At the r2SCAN+rVV10 level, phenol adsorbed on bare Rh(111) (non-dissociative adsorption, θ = 1.01 nm⁻²) shows a shortest C_ads–Rh_surf bond distance of 2.15 Å, a largest C-C bond length change, adsorbed minus free molecule of 0.074 Å, a largest Δr(C–O) upon adsorption of 0.013 Å and a largest Δr(O–H) upon adsorption of 0.012 Å.